Calculated properties

Within DFT-HSE06, a neutral Ga vacancy (site 1 of 2) in orthorhombic ordered In0.25Ga0.5Al0.25As (Pmm2) (32-atom cell, μi = μi(pure element)) (remark: doubtful: it includes the strain energy of another functional's geometry) is found to have a formation energy of 4.37 eV.
Within DFT (LDA), a neutral Sc vacancy in cubic Sc3MgO (Pm-3m) (40-atom cell, μi = μi(pure element)) (remark: doubtful: it includes the strain energy of another functional's geometry) is found to have a formation energy of 2.20 eV.
A neutral S vacancy (site 1 of 8) in a sheet of HfZr2TiS8 (36-atom cell, from the pure elements) was studied in r2SCAN+D3(BJ) (remark: doubtful: it includes the strain energy of another functional's geometry), where its formation energy equals 3.21 eV.
A neutral interstitial B atom in tetragonal Al3Rh2Ru (P4/mmm) (24-atom cell, μi = μi(pure element)) was studied in DFT-r2SCAN, where its formation energy equals 2.26 eV.
Within DFT-PBEsol, a neutral P vacancy (5-fold site) in hexagonal Ru12Sc2P7 (P-6) (42-atom cell, μi = μi(pure element)) is found to have a formation energy of 4.73 eV.
A neutral Al vacancy (site 2 of 3) in trigonal ordered Ga0.5Al0.5As (P3m1) (48-atom cell, μi = μi(pure element)) was studied in DFT (LDA) (remark: doubtful: it includes the strain energy of another functional's geometry), where its formation energy equals 4.02 eV.
A neutral Sr vacancy (next to 12 Rh and 4 Sr) in monoclinic ordered Sr0.75Ca0.25Rh2 (Cm) (36-atom cell, μi = μi(pure element)) was studied in PET-OMat-S (machine-learned potential), where its formation energy equals 2.44 eV.
Within DFT-PBEsol, a neutral H interstitial in Ba5InAl5 (P-6m2) (33-atom cell, from the pure elements) is found to have a formation energy of -0.50 eV.
Within DFT-r2SCAN, neutral antisite Al on the Sb sublattice (site 2 of 2) in rhombohedral ordered AlAs0.6Sb0.4 (R3m) (40-atom cell, μi = μi(pure element)) (remark: doubtful) is found to have a formation energy of 2.31 eV.
Within DFT-r2SCAN, neutral antisite Al on the Ni sublattice (site 2 of 3) in orthorhombic Al6Ni3Co2Rh (Amm2) (24-atom cell, μi = μi(pure element)) (remark: doubtful: the cells may be in different spin or electronic states, so their differences needn't come from the stated change) is found to have a formation energy of 1.55 eV.
A neutral Zn vacancy (site 2 of 3) in orthorhombic Zn3PdBa4 (Pmm2) (32-atom cell, μi = μi(pure element)) was studied in DFT-PBEsol, where its formation energy equals 0.63 eV.
Within DFT-HSE06, neutral antisite As on the Ga sublattice (site 2 of 6) in trigonal ordered Ga0.75Al0.25As (P3m1) (48-atom cell, μi = μi(pure element)) (remark: doubtful: it includes the strain energy of another functional's geometry) is found to have a formation energy of 2.47 eV.